Simulation summary

Calculations on monoclinic AgAl₃Cu₃Pt₅ in P2/m with EAM (force field) (remark: doubtful: it relaxed to a cell whose proportions differ from the given one's by over 8%) yield a G_Hill of 59.03 GPa, an E_VRH of 160.0 GPa, a ν_VRH of 0.356, a longitudinal sound speed in the polycrystalline material of 4.462 km s⁻¹, a polycrystalline transverse sound velocity of 2.112 km s⁻¹ and an elastic Debye temperature θD of 292.4 K.
Calculations on cubic GaIn₃Sb₄ in P-43m with MACE-MPA-0 (machine-learned potential) yield a G_Hill of 19.07 GPa, an E_VRH of 49.83 GPa, an elastic stiffness constant C11 of 57.87 GPa, an elastic stiffness constant C12 of 35.54 GPa, an elastic stiffness constant C44 of 27.29 GPa and a ν_VRH of 0.307.
With MACE-MPA-0 (machine-learned potential), we obtain for La2CuSi in P4/mmm a G_Hill of 7.30 GPa, an E_VRH of 20.81 GPa, an elastic stiffness constant C11 of 45.89 GPa, an elastic stiffness constant C12 of 45.20 GPa, an elastic stiffness constant C13 of 46.60 GPa and an elastic stiffness constant C33 of 67.63 GPa.
Calculations on monoclinic O₇Sb₂Sn₂ in P2₁/c with MACE-MPA-0 (machine-learned potential) yield a G_Hill of 13.21 GPa, an E_VRH of 34.96 GPa, a ν_VRH of 0.323, a longitudinal sound speed in the polycrystalline material of 3.369 km s⁻¹, a polycrystalline transverse sound velocity of 1.724 km s⁻¹ and an elastic Debye temperature θD of 211.3 K.